{"formula": "tin monosulfide", "sg": "Amm2, #38", "xc": "LDA (VWN)", "calculated band gap [eV]": 0.0, "lab value": "SnS (orthorhombic, Pnma): band gap = 1.08 eV"}
{"formula": "La3Pd4Cu4", "sg": "Immm, #71", "xc": "optB88-vdW", "calculated band gap [eV]": 0.0}
{"formula": "LiBSe2", "sg": "I-42d, #122", "case": "uniaxial strain ε = -0.5% along [001]", "xc": "rSCAN", "calculated band gap [eV]": 2.4}
{"formula": "UNi5Al2", "sg": "I4/mmm", "xc": "HSE06", "calculated band gap [eV]": 0.0}
{"formula": "CuIn3Sb2Se2", "sg": "P-4m2, #115", "case": "with the lattice vectors of CuIn3Sb2Te2", "xc": "WC", "calculated band gap [eV]": 0.0}
{"formula": "Pb4SSe2Te", "sg": "R3m", "case": "R3m order with 20% unlike pairs", "xc": "HSE06", "calculated band gap [eV]": 0.9}
{"formula": "SnGeTe3", "sg": "P-31m, #162", "case": "-2% (0001) biaxial strain", "xc": "HSE06", "calculated band gap [eV]": 0.0}
{"formula": "C13H6F3I2N", "sg": "P2_12_12_1, #19", "xc": "mTASK", "calculated band gap [eV]": 3.2}
{"formula": "Zr4TaC5", "sg": "I4/m, #87", "xc": "MS0", "calculated band gap [eV]": 0.0}
{"formula": "SnB2TiO6", "sg": "R-3, #148", "xc": "AM05", "calculated band gap [eV]": 2.0}
{"formula": "Ta3N5", "sg": "Cmcm", "case": "+2.25% shear strain between [001] and [010]", "xc": "PBE0", "remark": "doubtful: the step to a band edge, which was taken from another method's bands, may not hold here", "calculated band gap [eV]": 2.9}
{"formula": "Sc2Ag", "sg": "I4/mmm", "xc": "HSE06", "calculated band gap [eV]": 0.0}
{"formula": "Co3Si2", "sg": "R-3m", "xc": "PBEsol", "calculated band gap [eV]": 0.0}
{"formula": "Rb2SBr4", "sg": "I4/mmm, #139", "case": "shear strain of +1.5% between the [100] and [001] directions", "xc": "LDA", "calculated band gap [eV]": 1.8}
{"formula": "BaLi4P2", "sg": "R-3m, #166", "xc": "r2SCAN", "calculated band gap [eV]": 1.1}
{"formula": "Cs2KGaF6", "sg": "Fm-3m", "case": "+1% uniaxial strain along [001]", "xc": "HSE06", "calculated band gap [eV]": 8.5}